First-principles data

Within r²SCAN, SrFePuN3 (P21/m) is found to have a maximum integrated spin magnetization within an atomic sphere of 3.46 μB.